First-principles data

- tetragonal Ba2CaAu4Ga3 in P-4m2: DFT (r2SCAN) magnitude of the Ca quadrupole coupling constant 2.70 MHz, highest NQR transition frequency for Ca 0.580 MHz
- monoclinic Y6As2Te3S in C2/m: r2SCAN+rVV10 interband imaginary permittivity ε″ at 0.5 eV 46, interband imaginary permittivity ε″ at 0.75 eV 19, interband imaginary permittivity ε″ at 1 eV 6.8, interband imaginary permittivity ε″ at 1.25 eV 4.4, interband imaginary permittivity ε″ at 1.5 eV 7.8, interband imaginary permittivity ε″ at 2 eV 6.1